Calculated properties

Within MACE-MPA-0 (machine-learned potential), TlNa₂PSe₄ (space group I4̄2m) (remark: without LO-TO splitting) is found to have a maximum zone-center phonon frequency (no LO-TO splitting) of 381 cm-1. Within PET-OMAD-S (machine-learned potential), RbLiTe (space group F4̄3m) is found to have a cell volume per atom of 38.5 Å^3/atom. CuScSe₂ (space group R3̄m) was studied in PET-MAD-S 1.6 (machine-learned potential), where its ΔH_f equals -1.16 eV/atom. Ga₂In₂Ba (space group I4/mmm) was studied in PET-MAD-S 1.6 (machine-learned potential), where its lowest optical phonon frequency at Γ (imaginary shown as negative) equals 61.18 cm-1. HfZr2S2Se4 (space group P3m1) (+0.75% biaxial strain in the (0001) plane) was studied in rev-vdW-DF2, where its cell volume per atom equals 24.4 Å^3/atom. Li₂KRbSe₂ (space group P4mm) (on the lattice of RbKLi2S2) was studied in PBEsol, where its theoretical band-gap energy equals 2.88 eV. Within r²SCAN, ilmenite-type ZnSiO₃ (at 5 GPa) is found to have a static dielectric constant of 11.6. Within PBEsol, VWGe4 (space group C2/m) is found to have a cell volume per atom of 14.6 Å^3/atom. Within SCAN, SrBa₂Te₃ (space group P3̄m1) is found to have a theoretical band-gap energy of 1.96 eV. Within vdW-DF-cx, Bi₂AgLa (space group P4/nmm) is found to have a theoretical band-gap energy of 0.00 eV. LiAg2SbS4 (space group I-4) was studied in PBEsol, where its lowest optical phonon frequency at Γ (imaginary shown as negative) equals 27.70 cm-1. GaZrSe (space group P4/nmm) was studied in r²SCAN, where its lowest optical phonon frequency at Γ (imaginary shown as negative) equals 91.96 cm-1. Ni₂Al₃ (space group Immm) (+2% biaxial strain in the (100) plane, other dimensions held) was studied in PBEsol (remark: without LO-TO splitting), where its maximum zone-center phonon frequency (no LO-TO splitting) equals 336 cm-1. Within PET-OMAD-S (machine-learned potential), Cs3Rb5Se4 (space group Pm) is found to have a ΔH_f of -1.05 eV/atom. Within PBEsol, HgNa₂SiS₃Se (space group Cm) (on the lattice of Ag2HgSiS3Se) (remark: doubtful: a control may not isolate what it is meant to, or may not be quite as described; without LO-TO splitting) is found to have a maximum zone-center phonon frequency (no LO-TO splitting) of 546 cm-1. AlIn₅As₂Sb₄ (space group P3m1) (+2% biaxial strain in the (0001) plane) was studied in r²SCAN+SOC, where its strain-induced change in total energy equals 7.611 meV atom⁻¹ and its ⟨σ_∥⟩ (tension positive) equals 1.855 GPa. Within evGW0@r²SCAN, BiAl₂KO₆ (space group R3) (at 8 GPa) is found to have a theoretical band-gap energy of 2.01 eV. Within HSE06, Al₃InNSb₃ (space group R3m) is found to have a lowest optical phonon frequency at Γ (imaginary shown as negative) of 52.73 cm-1. PtTiTe₄ (space group P3̄m1) was studied in r²SCAN+rVV10 (remark: without LO-TO splitting), where its maximum zone-center phonon frequency (no LO-TO splitting) equals 265 cm-1. Y₂LaNC₂ (space group P3̄m1) (+2% biaxial strain in the (0001) plane) was studied in r²SCAN, where its density of states N(E) averaged over approximately E_F ± 0.2 eV equals 1.067 states/eV per atom, its strain-induced change in total energy equals 10.06 meV atom⁻¹ and its ⟨σ_∥⟩ (tension positive) equals 4.466 GPa. TiKFrCl₆ (space group F4̄3m) was studied in HSE06, where its bulk modulus K equals 10 GPa. Fe₃V₅ (space group Cmmm) was studied in PBEsol, where its cell volume per atom equals 11.6 Å^3/atom. RhScLiSb (space group F4̄3m) was studied in PBEsol (remark: without LO-TO splitting), where its maximum zone-center phonon frequency (no LO-TO splitting) equals 379 cm-1. Within r²SCAN, MoNbGe₂ (space group Imm2) is found to have a ΔH_f of -0.10 eV/atom.